Computed values

Within PBE, F6FeKNi in No. 131 is found to have a density of 3.51 g/cm³, an E_hull (compound itself excluded from the hull) of 28 meV atom⁻¹ and a cohesive energy E_c of 4.13 eV/atom.
MoNa2O4 in No. 122 was studied in HSE06, where its calculated electronic band gap equals 6.0 eV. Measurements on MoNa2O4 (Fd-3m) find an optical gap of 4.57 eV (absorption edge from [F(R)hv]^2 plot, UV-Vis diffuse reflectance).
Ca3Y7Si6 in P-62m was studied in r²SCAN, where its density equals 3.69 g/cm³, its E_hull (compound itself excluded from the hull) equals 40 meV atom⁻¹, its cohesive energy E_c equals 4.63 eV/atom and its DOS at E_F equals 0.32 per eV per atom.
Within HSE06, LiLuO2 in No. 186 is found to have a calculated E_g (direct) of 5.91 eV, a density of 7.13 g/cm³ and an E_hull (compound itself excluded from the hull) of 52 meV atom⁻¹.
Mg5Ni3Sb in No. 21 was studied in PBE, where its mean atomic volume equals 18 A^3/atom.
Ag6RbSb3 in No. 8 was studied in PBEsol, where its mean atomic volume equals 26 A^3/atom.
Within r²SCAN, In4Sr in No. 166 is found to have a formation energy per atom of -0.3 eV/atom.
FO2Sb in No. 9 was studied in r2SCANh, where its net magnetization equals 0.0 μB/atom.
Cs2HfTe3 in C2/c was studied in r2SCAN+rVV10, where its bulk elastic modulus equals 18 GPa.
Within r²SCAN, Be3MgN8Si4 in No. 4 is found to have a density of 3.23 g/cm³ and a cohesive energy E_c of 5.74 eV/atom.
Within band alignment in G0W0 (on r2SCAN's bands), the (10-1) surface of CsORb in No. 11 is found to have a quasiparticle ionisation energy (IE) from G_0W_0 of 2.62 eV and an electron affinity from one-shot GW of -0.40 eV.
Within r²SCAN, Li2O6TcW in No. 146 is found to have a largest local moment of 1.55 μ_B, a magnetization of 0.00 T and an energy of the lowest non-ferromagnetic order relative to the ferromagnetic state of -67 meV per magnetic atom.
Fe4HfP2 in No. 136 was studied in r²SCAN, where its formation energy per atom equals -0.6 eV/atom.
AlSiTe4Tl in No. 23 was studied in HSEsol, where its mean atomic volume equals 33 A^3/atom.
Be2O7SiY2 in No. 113 was studied in G0W0 with the Bethe-Salpeter equation (from r2SCAN), where its calculated optical bandgap at the G0W0/BSE level equals 7.20 eV, its lowest zero-momentum exciton energy E_X (G0W0/BSE) equals 7.23 eV and its calculated excitonic binding energy entering the optical bandgap equals 0.81 eV.
Cs2H6LiMn in No. 164 was studied in r²SCAN (remark: the magnetic order is undecided), where its net magnetization equals 0.0 μB/atom.
Within r2SCAN+D4, SV in No. 63 is found to have a formation energy per atom of -1.3 eV/atom. Experiment gives SV (B8, P63/mmc) a formation enthalpy of -188 kJ/mol (298 K).
hexagonal Si2Ta was studied in PBE, where its net magnetization equals 0.0 μB/atom.
Sc4TiNi2Si in I4/mcm was studied in PBE, where its net magnetization equals 0.0 μB/atom.
GdP4Ru4Sr in No. 123 was studied in r²SCAN, where its mean atomic volume equals 17 A^3/atom.
Within r²SCAN, B2GeMgO6 in No. 13 is found to have a net magnetization of 0.0 μB/atom.
CoV5Zr3 in No. 74 was studied in r²SCAN, where its density equals 6.71 g/cm³, its E_hull (compound itself excluded from the hull) equals 31 meV atom⁻¹, its cohesive energy E_c equals 5.06 eV/atom and its DOS at E_F equals 1.07 per eV per atom.
α-MnO4S was studied in r2SCAN+rVV10, where its density equals 3.54 g/cm³ and its cohesive energy E_c equals 4.76 eV/atom. Experimentally, it has a density of 3.47 g/cm³ (α, X-ray density, from lattice constants).
Within r2SCAN+U, Ba3Fe3O12Y2 in No. 1 is found to have a calculated electronic band gap of 1.0 eV.
AgBiCl4 in I41/a was studied in r2SCAN+rVV10, where its density equals 5.06 g/cm³ and its cohesive energy E_c equals 2.84 eV/atom.
Within r2SCAN+rVV10, Cs2CuFeCl6 in I4/mmm is found to have a density of 4.03 g/cm³ and a cohesive energy E_c of 3.45 eV/atom.
P2S2U3 in No. 82 was studied in r²SCAN, where its net magnetization equals 1.1 μB/atom.
Within r2SCAN+D4, claudetite I (As2O3) is found to have a formation energy per atom of -1.3 eV/atom. In experiments on it, the formation enthalpy is -654.8 kJ/mol (claudetite (monoclinic)).
Cl4GdLi in No. 88 was studied in r2SCAN+rVV10, where its formation energy per atom equals -2.5 eV/atom.
Cl6Cu2Pt in No. 148 was studied in r2SCAN+rVV10, where its density equals 4.72 g/cm³, its E_hull (compound itself excluded from the hull) equals 19 meV atom⁻¹ and its cohesive energy E_c equals 3.19 eV/atom.
Within PBE, ThSbTe in P4/nmm is found to have a density of 8.84 g/cm³, an E_hull (compound itself excluded from the hull) of -57 meV atom⁻¹, a cohesive energy E_c of 4.84 eV/atom and a DOS at E_F of 0.51 per eV per atom.
Within r²SCAN, AlBr2LiSe in No. 9 is found to have a formation energy per atom of -1.4 eV/atom.